Calculated properties

Crystal & System & Theory & Remark & Result \\
\hline
bilayer of PtSSe (Se-Pt-S from the bottom) on PtSSe (S-Pt-Se from the bottom) in AbC CbA stacking & registry given bottom first, anions in caps & rev-vdW-DF2 & not checked against measurements; sensitive to the choice of valence shells & E_tot − E_tot(AbC AcB stacking) 102.66 meV per unit cell; interlayer gap Δz between the interfacial atomic planes 3.792 Å \\
antiparallel bilayer of CdI2-type PbBr2 with its upper layer shifted 5/12 of the cell's long diagonal from AbC CbA stacking & sites lettered from the bottom, anions in capitals, AbC AcB is at 1/3 & r2SCAN+rVV10 & not checked against measurements & E_tot − E_tot(AbC AcB stacking) 12.30 meV per unit cell; interlayer gap Δz between the interfacial atomic planes 3.087 Å; electrostatic potential jump from the vacuum below to the vacuum above -22.0 mV \\
an antiparallel bilayer of CdI2-type ZnBr2 on SnSe2 midway between AbC AcB and AbC BaC stacking & sites lettered from the bottom, anions in capitals, strained to a common lattice & HSE06-D3(BJ) on r2SCAN+rVV10 geometries & not checked against measurements; sensitive to the layer spacing, which this method didn't relax & E_tot − E_tot(AbC AcB stacking) 18.16 meV per unit cell \\
a bilayer of PtSSe (Se-Pt-S from the bottom) on PtSe2 in AbC BaC stacking & sites lettered from the bottom, anions in capitals, strained to a common lattice & r2SCAN+rVV10 & not checked against measurements & E_tot − E_tot(AbC AcB stacking) -1.36 meV per unit cell; interlayer gap Δz between the interfacial atomic planes 3.032 Å; electrostatic potential jump from the vacuum below to the vacuum above -787.4 mV; wavenumber of the rigid-layer shear mode 16.7 cm⁻¹; rigid-layer breathing mode frequency 25.2 cm⁻¹; 2D electron density lost by the bottom layer to the top layer 2.00 ×10¹² cm⁻² \\
bilayer MgBr2 in the antiparallel AbC CbA configuration & registry given bottom first, anions in caps & optB86b-vdW & not checked against measurements; sensitive to the choice of valence shells & E_tot − E_tot(AbC AcB stacking) 55.48 meV per unit cell; interlayer gap Δz between the interfacial atomic planes 3.810 Å \\
antiparallel bilayer in AbC CbA stacking made of CdCl2 lying on SnSe2 & stacking notation starts at the bottom, capitals mark anions, common in-plane lattice imposed on the layers & HSE06-D3(BJ) on r2SCAN+rVV10 geometries & not checked against measurements; sensitive to the layer spacing, which this method didn't relax & E_tot − E_tot(AbC AcB stacking) 86.52 meV per unit cell \\
bilayer of BiTeCl (Te-Bi-Cl from the bottom) with its upper layer shifted 5/6 of the cell's long diagonal from AbC CbA stacking & sites lettered from the bottom, anions in capitals, AbC AcB is at 1/3 & r2SCAN+rVV10 & not checked against measurements & E_tot − E_tot(AbC AcB stacking) 53.73 meV per unit cell; interlayer gap Δz between the interfacial atomic planes 3.559 Å; electrostatic potential jump from the vacuum below to the vacuum above -1944.6 mV \\
ZrSSe monolayer (Se-Zr-S from the bottom) on PtSe2, the upper layer displaced by 1/6 of the long diagonal of the cell relative to AbC CbA stacking & lateral sites named A, B, C from below, anions in upper case, cations in lower case, layers strained to a common in-plane lattice, AbC AcB at 1/3 & r2SCAN+rVV10 & not checked against measurements & E_tot − E_tot(AbC AcB stacking) 43.64 meV per unit cell; interlayer gap Δz between the interfacial atomic planes 3.488 Å; electrostatic potential jump from the vacuum below to the vacuum above -23.7 mV \\
a bilayer of SnSSe (Se-Sn-S from the bottom) on PtSe2 midway between AbC AcB and AbC BaC stacking & sites lettered from the bottom, anions in capitals, strained to a common lattice & LDA & not checked against measurements; rough, as the gap is nearly or fully closed & E_tot − E_tot(AbC AcB stacking) 18.92 meV per unit cell; interlayer gap Δz between the interfacial atomic planes 2.946 Å; electrostatic potential jump from the vacuum below to the vacuum above -196.3 mV \\
van der Waals heterobilayer of MgBr2 on ZrSe2, antiparallel, with an interlayer shift halfway between AbC AcB and AbC BaC stacking & stacking notation starts at the bottom, capitals mark anions, common in-plane lattice imposed on the layers & HSE06-D3(BJ) on r2SCAN+rVV10 geometries & not checked against measurements; sensitive to the layer spacing, which this method didn't relax & E_tot − E_tot(AbC AcB stacking) 22.19 meV per unit cell \\
antiparallel homobilayer of CdBr2 in which the upper layer is offset from AbC CbA stacking by 5/12 of the long diagonal of the unit cell & sites lettered from the bottom, anions in capitals, AbC AcB is at 1/3 & r2SCAN+rVV10 & not checked against measurements & E_tot − E_tot(AbC AcB stacking) 7.90 meV per unit cell; interlayer gap Δz between the interfacial atomic planes 3.257 Å; electrostatic potential jump from the vacuum below to the vacuum above -2.7 mV \\
MgBr2 on HfSe2 (antiparallel heterobilayer, AbC BaC stacking) & stacking notation starts at the bottom, capitals mark anions, common in-plane lattice imposed on the layers & HSE06-D3(BJ) on r2SCAN+rVV10 geometries & not checked against measurements; sensitive to the layer spacing, which this method didn't relax & E_tot − E_tot(AbC AcB stacking) 9.54 meV per unit cell \\